Simulation summary

RPBE + Boltzmann transport predicts that B2 PdAl (Pm-3m) (remark: the same calculation in r2SCAN missed its lab check) has a phonon contribution to the electrical resistivity at 295 K of 8.36 uOhm cm, a phonon contribution to the electrical resistivity at 373 K of 10.7 uOhm cm and a phonon contribution to the electrical resistivity at 673 K of 19.6 uOhm cm. PBEsol + Boltzmann transport with electron-phonon scattering predicts that Li2AuGe (F-43m) (remark: the same calculation in r2SCAN missed its lab check) has a phonon contribution to the electrical resistivity at 295 K of 11.9 uOhm cm and an electron mean free path λ at 295 K, from the ρλ product and the phonon-limited resistivity of 9.16 nm. RPBE + Boltzmann transport with electron-phonon scattering predicts that CrB-type yttrium monosilicide (c < a < b setting) (remark: the same calculation in r2SCAN missed its lab check) has a ρ_ph along the a axis at 295 K of 73.7 uOhm cm, a phonon-limited electrical resistivity along b at 295 K of 38.9 uOhm cm, a ρ_c(295 K), phonon-limited of 12.2 uOhm cm, a resistivity due to phonon scattering at T = 295 K (1/σ_avg, with σ averaged over directions) of 24.7 uOhm cm and an electron mean free path λ at 295 K, from the ρλ product and the phonon-limited resistivity of 7.68 nm. r2SCAN + Boltzmann transport gives Rh2As (Fm-3m) (remark: this method missed its lab check) a phonon contribution to the electrical resistivity at 295 K of 4.44 uOhm cm, a phonon contribution to the electrical resistivity at 373 K of 5.72 uOhm cm and a phonon contribution to the electrical resistivity at 673 K of 10.6 uOhm cm. PBEsol + Boltzmann transport with electron-phonon scattering gives hexagonal titanium diboride (remark: the same calculation in r2SCAN missed its lab check) a ρ_ph along the a axis at 295 K of 5.76 uOhm cm, a ρ_c(295 K), phonon-limited of 7.31 uOhm cm, a resistivity due to phonon scattering at T = 295 K (1/σ_avg, with σ averaged over directions) of 6.20 uOhm cm and an electron mean free path λ at 295 K, from the ρλ product and the phonon-limited resistivity of 37.2 nm. PBEsol + Boltzmann transport predicts that fluorite-type AuGa2 (remark: the same calculation in r2SCAN missed its lab check) has a phonon contribution to the electrical resistivity at 295 K of 9.50 uOhm cm, a phonon contribution to the electrical resistivity at 373 K of 12.1 uOhm cm and a phonon contribution to the electrical resistivity at 673 K of 22.0 uOhm cm. r2SCAN + Boltzmann transport with electron-phonon scattering predicts that Li2MgTl (Fm-3m) (remark: this method missed its lab check) has a phonon contribution to the electrical resistivity at 295 K of 10.9 uOhm cm and an electron mean free path λ at 295 K, from the ρλ product and the phonon-limited resistivity of 10.6 nm. PBEsol + Boltzmann transport gives hafnium lead carbide MAX phase (remark: the same calculation in r2SCAN missed its lab check) a ρ_ph along the a axis at 295 K of 11.7 uOhm cm, a ρ_c(295 K), phonon-limited of 43.0 uOhm cm and an average electrical resistivity over crystal directions at 295 K, phonon scattering only of 15.4 uOhm cm. r2SCAN + Boltzmann transport gives TiPt8 (I4/mmm) (remark: this method missed its lab check) a ρ_ph along the a axis at 295 K of 12.8 uOhm cm, a ρ_c(295 K), phonon-limited of 11.3 uOhm cm and an average electrical resistivity over crystal directions at 295 K, phonon scattering only of 12.2 uOhm cm. PBEsol + Boltzmann transport predicts that ScNi (Pm-3m) (remark: the same calculation in r2SCAN missed its lab check) has a phonon contribution to the electrical resistivity at 295 K of 8.18 uOhm cm, a phonon contribution to the electrical resistivity at 373 K of 10.5 uOhm cm and a phonon contribution to the electrical resistivity at 673 K of 19.3 uOhm cm. r2SCAN + Boltzmann transport with electron-phonon scattering gives delta-Ni2Al3 (P-3m1) (remark: this method missed its lab check) a ρ_ph along the a axis at 295 K of 4.39 uOhm cm, a ρ_c(295 K), phonon-limited of 6.39 uOhm cm, a resistivity due to phonon scattering at T = 295 K (1/σ_avg, with σ averaged over directions) of 4.90 uOhm cm and an electron mean free path λ at 295 K, from the ρλ product and the phonon-limited resistivity of 29.5 nm. PBEsol + Boltzmann transport predicts that MgAl2 (I4_1/amd) (remark: the same calculation in r2SCAN missed its lab check) has a ρ_ph along the a axis at 295 K of 5.43 uOhm cm, a ρ_c(295 K), phonon-limited of 6.24 uOhm cm and an average electrical resistivity over crystal directions at 295 K, phonon scattering only of 5.68 uOhm cm.